Relaxed structures from a DFT study of C on O's site next to Sr on Hf's site in HfZrO4 (Pc); polar orthorhombic phase, Hf and Zr in alternate (001) planes, at a 4-fold site of O

They can include metastable forms, forms that only their symmetry keeps from distorting, and reference structures, such as a clean host or a free molecule. Many lattices were held, and may come from another functional. Learned potentials proposed many of the starting structures, and made any amorphous part.

A supercell with the defect (1 C, 15 Hf, 63 O, 1 Sr and 16 Zr atoms, charge -2), relaxed in r2SCAN:
96
Lattice="10.5309 0 -0.0159 -0.0154 5.0511 10.1562 5.2654 -10.1022 -0.008" pbc="T T T"
Hf 10.717 -8.962 -0.006
Hf 8.109 -6.203 0.012
Hf 13.366 -6.202 -0.013
Hf 10.719 -3.838 0.028
Hf 8.079 -1.174 -0.003
Hf 2.825 -1.134 0.013
O 6.713 -5.204 1.234
O 4.05 -4.835 1.246
O 1.4 -0.17 1.227
O 6.686 -0.188 1.242
O 9.315 0.216 1.217
O 11.951 -5.252 1.289
O 9.344 -4.856 1.311
O 4.053 0.195 1.261
O 13.825 -7.215 1.739
O 11.203 -7.954 1.802
O 5.943 -7.918 1.766
O 8.582 -7.21 1.824
O 5.931 -2.882 1.823
O 8.547 -2.165 1.793
O 11.186 -2.894 1.871
O 3.295 -2.121 1.862
Zr 5.083 -6.227 2.522
Zr 10.369 -6.248 2.538
Zr 7.749 -3.876 2.538
Zr 12.985 -3.846 2.521
Zr 5.074 -1.183 2.538
Zr 10.361 -1.158 2.539
Zr 7.729 1.199 2.506
Zr 2.425 1.195 2.586
O 8.985 0.068 3.688
O 11.762 -5.251 3.807
O 6.461 -5.245 3.788
O 9.106 -4.898 3.809
O 3.84 -4.747 3.803
O 1.314 -0.337 3.764
O 6.428 -0.166 3.767
O 3.863 0.227 3.826
O 14.958 -7.089 4.182
O 7.234 -7.854 4.287
O 9.73 -2.285 4.274
O 9.843 -7.198 4.402
O 7.141 -2.969 4.379
O 12.443 -2.899 4.42
O 4.554 -2.15 4.399
O 7.165 2.16 4.359
Hf 7.95 -1.185 4.914
Hf 13.335 -6.229 5.019
Hf 10.686 -3.882 5.034
Hf 8.044 -6.224 5.056
Hf 5.395 -3.903 5.055
Hf 2.774 -1.144 5.077
Hf 5.404 1.173 5.073
Sr 10.517 1.132 5.244
O 6.647 -5.255 6.325
O 11.92 -5.304 6.335
O 14.537 -4.909 6.307
O 9.272 -4.78 6.338
O 6.536 -0.244 6.272
O 4.018 0.214 6.344
O 12.071 -0.273 6.496
C 9.076 -0.491 6.556
O 8.679 2.718 6.782
O 11.194 -2.965 6.87
O 5.953 -2.913 6.897
O 3.347 -2.214 6.895
O 5.946 2.146 6.912
O 3.33 2.921 6.892
O 8.541 -1.896 6.99
O 0.76 2.184 7.279
Zr 10.361 -6.224 7.582
Zr 15.627 -6.231 7.628
Zr 12.988 -3.901 7.567
Zr 7.719 -3.818 7.603
Zr 5.075 -1.179 7.581
Zr 7.713 1.076 7.595
Zr 2.505 1.204 7.673
Zr 10.589 -1.265 7.783
O 6.533 -5.206 8.854
O 11.768 -5.247 8.878
O 14.382 -4.85 8.857
O 9.137 -4.83 8.877
O 6.505 -0.214 8.876
O 3.913 0.196 8.9
O 11.834 -0.13 8.997
O 9.169 0.251 9.017
O 7.184 -2.847 9.43
O 12.393 -2.811 9.364
O 4.534 -2.185 9.439
O 9.802 -2.208 9.537
O 7.191 2.183 9.464
O 4.558 2.889 9.451
O 9.84 2.943 9.517
O 1.982 2.177 9.628
Hf 5.438 -3.869 10.135
Hf 5.461 1.187 10.143

A supercell with the defect (1 C, 15 Hf, 63 O, 1 Sr and 16 Zr atoms, charge -2), relaxed in HSE06:
96
Lattice="10.5309 0 -0.0159 -0.0154 5.0511 10.1562 5.2654 -10.1022 -0.008" pbc="T T T"
Hf 10.716 -8.957 0.003
Hf 8.112 -6.211 0.022
Hf 13.365 -6.202 -0.008
Hf 5.477 -3.86 -0.007
Hf 10.716 -3.838 0.04
Hf 8.08 -1.182 0.006
Hf 2.825 -1.143 0.023
O 6.727 -5.193 1.238
O 1.417 -0.155 1.23
O 6.703 -0.173 1.249
O 9.334 0.199 1.225
O 11.967 -5.239 1.299
O 9.357 -4.869 1.324
O 4.064 -4.849 1.254
O 4.072 0.178 1.267
O 13.839 -7.235 1.719
O 5.955 -7.902 1.756
O 11.216 -7.936 1.789
O 8.598 -7.228 1.811
O 5.942 -2.866 1.81
O 8.562 -2.184 1.781
O 3.309 -2.138 1.849
O 11.2 -2.878 1.859
Zr 5.08 -6.23 2.533
Zr 7.746 -3.876 2.546
Zr 12.984 -3.843 2.535
Zr 5.076 -1.187 2.548
Zr 10.36 -1.162 2.549
Zr 7.727 1.206 2.515
Zr 10.367 -6.251 2.552
Zr 2.426 1.196 2.593
O 8.972 0.059 3.686
O 6.444 -5.233 3.79
O 11.747 -5.241 3.814
O 9.09 -4.907 3.816
O 3.827 -4.757 3.813
O 1.309 -0.329 3.763
O 6.417 -0.158 3.773
O 3.852 0.219 3.829
O 14.934 -7.105 4.164
O 12.416 -7.932 4.335
O 7.226 -7.837 4.268
O 9.724 -2.291 4.265
O 9.834 -7.208 4.387
O 7.128 -2.955 4.36
O 12.432 -2.889 4.403
O 4.542 -2.158 4.382
Hf 7.946 -1.182 4.922
Hf 13.334 -6.237 5.032
Hf 10.685 -3.875 5.045
Hf 8.044 -6.23 5.065
Hf 5.393 -3.898 5.064
Hf 2.77 -1.146 5.083
Hf 5.4 1.176 5.084
Sr 10.511 1.13 5.248
O 11.93 -5.292 6.346
O 6.661 -5.238 6.329
O 14.549 -4.923 6.316
O 9.284 -4.786 6.35
O 6.538 -0.232 6.28
O 4.022 0.204 6.351
O 12.075 -0.266 6.504
C 9.072 -0.5 6.564
O 8.686 2.703 6.776
O 11.208 -2.95 6.861
O 5.966 -2.897 6.885
O 3.358 -2.229 6.88
O 5.958 2.16 6.901
O 3.348 2.906 6.879
O 8.553 -1.903 6.979
O 0.783 2.211 7.248
Zr 10.36 -6.226 7.591
Zr 15.626 -6.236 7.639
Zr 12.986 -3.898 7.579
Zr 7.714 -3.822 7.613
Zr 5.073 -1.182 7.587
Zr 7.712 1.07 7.604
Zr 2.5 1.207 7.678
Zr 10.587 -1.266 7.785
O 6.514 -5.191 8.854
O 11.751 -5.234 8.883
O 14.365 -4.863 8.862
O 9.12 -4.845 8.882
O 6.494 -0.203 8.876
O 3.901 0.187 8.902
O 11.821 -0.123 9
O 9.159 0.245 9.03
O 12.386 -2.799 9.348
O 7.177 -2.837 9.415
O 4.526 -2.194 9.421
O 4.551 2.877 9.436
O 9.794 -2.221 9.517
O 7.182 2.192 9.452
O 9.832 2.928 9.498
O 1.97 2.187 9.608
Hf 5.437 -3.861 10.146

A supercell with the defect (1 C, 15 Hf, 63 O, 1 Sr and 16 Zr atoms, charge -2), relaxed in PBEsol:
96
Lattice="10.5309 0 -0.0159 -0.0154 5.0511 10.1562 5.2654 -10.1022 -0.008" pbc="T T T"
Hf 10.719 -8.965 -0.006
Hf 8.11 -6.202 0.012
Hf 13.368 -6.202 -0.013
Hf 10.718 -3.836 0.03
Hf 8.081 -1.175 -0.005
Hf 2.827 -1.132 0.012
O 6.712 -5.204 1.242
O 1.4 -0.169 1.234
O 6.687 -0.188 1.25
O 9.317 0.214 1.225
O 11.951 -5.252 1.296
O 9.343 -4.857 1.316
O 4.051 -4.836 1.255
O 4.054 0.194 1.269
O 13.83 -7.221 1.736
O 11.208 -7.951 1.798
O 5.947 -7.912 1.761
O 8.585 -7.214 1.822
O 5.935 -2.877 1.816
O 8.554 -2.171 1.787
O 11.19 -2.89 1.869
O 3.298 -2.128 1.855
Zr 5.079 -6.228 2.524
Zr 10.366 -6.248 2.536
Zr 7.745 -3.877 2.536
Zr 12.981 -3.849 2.521
Zr 5.069 -1.184 2.537
Zr 10.357 -1.156 2.54
Zr 7.727 1.197 2.506
Zr 2.419 1.196 2.588
O 8.982 0.067 3.691
O 11.759 -5.253 3.81
O 6.457 -5.247 3.791
O 9.103 -4.897 3.811
O 3.836 -4.753 3.808
O 1.308 -0.336 3.769
O 6.422 -0.165 3.77
O 3.858 0.225 3.83
O 14.958 -7.099 4.18
O 7.228 -7.856 4.283
O 9.728 -2.281 4.271
O 9.841 -7.197 4.392
O 7.138 -2.971 4.367
O 12.441 -2.9 4.411
O 4.55 -2.15 4.39
O 7.164 2.157 4.353
Hf 7.943 -1.184 4.91
Hf 13.337 -6.231 5.018
Hf 10.685 -3.883 5.03
Hf 8.043 -6.225 5.055
Hf 5.395 -3.904 5.055
Hf 2.773 -1.144 5.076
Hf 5.402 1.175 5.072
Sr 10.512 1.121 5.254
O 11.921 -5.303 6.342
O 6.65 -5.247 6.332
O 14.538 -4.912 6.314
O 9.277 -4.783 6.345
O 6.537 -0.241 6.279
O 4.017 0.214 6.352
O 12.071 -0.271 6.507
C 9.067 -0.51 6.568
O 8.684 2.712 6.78
O 11.199 -2.96 6.865
O 5.958 -2.904 6.889
O 3.351 -2.219 6.891
O 5.951 2.151 6.907
O 3.338 2.916 6.886
O 8.55 -1.895 6.987
O 0.77 2.196 7.267
Zr 10.358 -6.221 7.581
Zr 15.627 -6.225 7.627
Zr 12.984 -3.903 7.565
Zr 7.719 -3.809 7.602
Zr 5.069 -1.177 7.581
Zr 7.707 1.078 7.593
Zr 2.502 1.207 7.675
Zr 10.595 -1.269 7.793
O 6.533 -5.203 8.855
O 11.769 -5.248 8.881
O 9.138 -4.829 8.88
O 14.381 -4.848 8.86
O 6.502 -0.214 8.879
O 3.91 0.197 8.905
O 11.833 -0.127 9.003
O 9.168 0.25 9.017
O 7.185 -2.847 9.425
O 12.391 -2.811 9.354
O 4.533 -2.184 9.432
O 4.558 2.89 9.443
O 9.803 -2.209 9.537
O 7.195 2.178 9.457
O 9.842 2.944 9.506
O 1.981 2.178 9.62
Hf 5.44 -3.869 10.133
Hf 5.462 1.187 10.142

A supercell with the defect (1 C, 15 Hf, 63 O, 1 Sr and 16 Zr atoms, charge -2), relaxed in RPBE:
96
Lattice="10.5309 0 -0.0159 -0.0154 5.0511 10.1562 5.2654 -10.1022 -0.008" pbc="T T T"
Hf 10.717 -8.964 -0.017
Hf 8.107 -6.199 -0.001
Hf 13.369 -6.206 -0.017
Hf 10.722 -3.835 0.014
Hf 8.077 -1.173 -0.012
Hf 2.825 -1.13 0.002
O 6.695 -5.219 1.233
O 4.036 -4.822 1.243
O 1.382 -0.184 1.225
O 6.665 -0.204 1.237
O 9.295 0.235 1.213
O 11.932 -5.265 1.281
O 9.325 -4.84 1.298
O 4.033 0.213 1.258
O 11.189 -7.968 1.825
O 5.93 -7.929 1.782
O 8.566 -7.197 1.843
O 13.812 -7.199 1.772
O 5.92 -2.894 1.843
O 8.532 -2.149 1.817
O 11.173 -2.905 1.885
O 3.282 -2.109 1.88
Zr 5.081 -6.223 2.515
Zr 10.362 -6.243 2.522
Zr 7.744 -3.88 2.526
Zr 12.98 -3.85 2.504
Zr 5.068 -1.178 2.525
Zr 10.358 -1.151 2.527
Zr 7.725 1.191 2.494
Zr 2.417 1.193 2.581
O 8.998 0.087 3.684
O 6.477 -5.259 3.778
O 11.772 -5.265 3.792
O 9.117 -4.885 3.795
O 3.849 -4.734 3.787
O 1.311 -0.344 3.759
O 6.434 -0.176 3.754
O 3.87 0.237 3.814
O 15.003 -7.064 4.215
O 7.246 -7.887 4.314
O 9.753 -2.261 4.286
O 9.862 -7.177 4.416
O 7.168 -2.996 4.403
O 12.461 -2.917 4.431
O 4.574 -2.132 4.413
O 7.195 2.135 4.377
Hf 7.956 -1.187 4.9
Hf 8.042 -6.227 5.044
Hf 13.339 -6.227 5.006
Hf 5.396 -3.906 5.047
Hf 10.686 -3.885 5.022
Hf 2.774 -1.144 5.066
Hf 5.406 1.174 5.062
Sr 10.509 1.126 5.246
O 6.629 -5.275 6.324
O 11.908 -5.317 6.327
O 14.523 -4.896 6.304
O 9.257 -4.773 6.33
O 6.529 -0.256 6.266
O 4.006 0.226 6.339
O 12.055 -0.279 6.485
C 9.065 -0.484 6.554
O 8.671 2.728 6.8
O 11.18 -2.978 6.888
O 5.942 -2.925 6.916
O 3.336 -2.202 6.917
O 5.935 2.136 6.931
O 3.313 2.931 6.912
O 8.538 -1.889 7.001
O 11.265 2.158 7.292
Zr 10.356 -6.222 7.57
Zr 15.623 -6.229 7.618
Zr 12.983 -3.906 7.556
Zr 7.718 -3.819 7.588
Zr 5.073 -1.174 7.571
Zr 7.714 1.075 7.582
Zr 2.501 1.199 7.662
Zr 10.585 -1.259 7.772
O 6.547 -5.222 8.844
O 14.394 -4.837 8.845
O 11.78 -5.265 8.864
O 9.149 -4.813 8.864
O 6.513 -0.228 8.867
O 3.922 0.21 8.889
O 11.846 -0.145 8.986
O 9.18 0.262 8.994
O 7.204 -2.867 9.439
O 12.416 -2.841 9.387
O 4.553 -2.165 9.455
O 7.213 2.16 9.477
O 4.579 2.914 9.467
O 9.86 2.969 9.538
O 9.824 -2.184 9.556
O 2.006 2.156 9.642
Hf 5.441 -3.872 10.122
Hf 5.46 1.188 10.134
